Task: estimate the r2SCAN-D4/SMD//B3LYP-D4 result for the aqueous cleavage of the Si-O bond of SiF3-OSi(CH3)3 (a cluster model of a silylated oxide or low-k film) by H3PO4 (3 further explicit waters, etchant at 1 mol/L, associative path) (remark: this method missed its lab check; in ωB97M-V/SMD it lies below a neighboring minimum, so is no barrier from that side).
Answer: ΔG(TS3, H transfer) vs. separated reactants at 25 °C 18.4 kJ/mol

Task: estimate the ωB97M-V/C-PCM//B3LYP-D4 result for the aqueous cleavage of the Si-Si bond of Si(OH)2F-SiH3 (a cluster model of silicon) by HF2⁻ (3 further explicit waters, etchant at 1 mol/L, associative path) (remark: this method missed its lab check; in ωB97M-V/SMD it lies below a neighboring minimum, so is no barrier from that side).
Answer: ΔG(TS3, H transfer) vs. separated reactants at 25 °C 38.0 kJ/mol

Q: What does ωB97M-V/C-PCM//B3LYP-D4 give for the aqueous cleavage of the Si-N bond of SiF3-NHSiH3 (a cluster model of silicon nitride) by HF2⁻ (no further explicit waters, etchant at 1 mol/L, associative path) (remark: this method missed its lab check; no saddle was found, so a constrained structure stands in for it; with so few waters the separated reactants lie too high, so the etchant seems too reactive)?
A: The Gibbs energy ΔG of the Si–N bond-breaking transition state TS3 at 25 °C referenced to infinitely separated reactants is -69.1 kJ/mol.

Q: What does PBE0-D3(BJ)/SMD//B3LYP-D4 give for hydrolysis of SiF3–OSi(OH)3 (a cluster mimicking SiO2) at the Si–O bond promoted by H3PO4(aq) (3 further explicit waters, etchant at 1 mol/L, associative path) (remark: this method missed its lab check; in ωB97M-V/SMD it lies below a neighboring minimum, so is no barrier from that side)?
A: The Gibbs free energy of TS3 (2 H transfers) relative to the separated reactants at 25 °C is 23.0 kJ/mol.

Q: What does LC-ωPBE-D3(BJ)/SMD//B3LYP-D4 give for HF-induced gallium–oxygen bond cleavage in [Ga(OH)3–OSi(OH)3]⁻ (a molecular model of gallium silicate) in aqueous medium (3 further explicit waters, etchant at 1 mol/L, a path on which the metal first binds the new group) (remark: this method missed its lab check; in ωB97M-V/SMD it lies below a neighboring minimum, so is no barrier from that side; includes the metal's uptake of water; the metal may hold too few waters; forms with a further bridge, which can be much lower, were left out)?
A: The Gibbs energy ΔG of the Ga–O bond-breaking transition state TS3 at 25 °C referenced to infinitely separated reactants is 9.5 kJ/mol.

Task: estimate the ωB97M-V/SMD//B3LYP-D4 result for the Si-N cleavage reaction in silicon nitride wet etching by aqueous OH⁻ (model cluster Si(OH)3-NH2) (1 further explicit water, etchant at 1 mol/L, associative path) (remark: this method missed its lab check; in ωB97M-V/SMD it lies below a neighboring minimum, so is no barrier from that side; with so few waters the separated reactants lie too high, so the etchant seems too reactive).
Answer: ΔG(TS3, H transfer) vs. separated reactants at 25 °C -9.4 kJ/mol and ΔG‡ of TS4 (Si–N bond scission) measured from the separated reactants at 25 °C -11.1 kJ/mol

Q: What does ωB97M-V/C-PCM//B3LYP-D4 give for the aqueous cleavage of the Sn-O bond of Sn(OH)3-OSn(OH)3 (a cluster model of SnO2) by F⁻ (6 further explicit waters, etchant at 1 mol/L, a path on which the metal first binds the new group) (remark: this method missed its lab check; no saddle was found, so a constrained structure stands in for it; includes the metal's uptake of water; the metal may hold too few waters; forms with a further bridge, which can be much lower, were left out)?
A: The Gibbs energy ΔG of the Sn–O bond-breaking transition state TS3 at 25 °C referenced to infinitely separated reactants is -73.7 kJ/mol.

Q: What does PBE0-D3(BJ)/SMD//B3LYP-D4 give for the breaking of the Ga-P bond in a cluster model of GaP, Ga(OH)2(H2O)-PH2, on reaction with HF in the aqueous phase (4 further explicit waters, etchant at 1 mol/L, a path on which the metal first binds the new group) (remark: this method missed its lab check; in ωB97M-V/SMD it lies below a neighboring minimum, so is no barrier from that side; includes the metal's uptake of water; the metal may hold too few waters)?
A: The Gibbs energy ΔG of the Ga–P bond-breaking transition state TS3 at 25 °C referenced to infinitely separated reactants is -14.2 kJ/mol.